Task: estimate the r²SCAN result for rhombohedral AcKSe<sub>2</sub> (R-3m, no. 166) (remark: without LO-TO splitting).
Answer: ω<sub>max</sub>(Γ) 147 cm^-1

Task: estimate the PBEsol result for BaAsO3 (R3m) (remark: without LO-TO splitting).
Answer: ω<sub>max</sub>(Γ) 796 cm^-1